DFT results

Zr2WTiTe8 (space group C2/m, monoclinic), ultrathin sheet, 1L by rVV10 => theoretical band gap 0.00 eV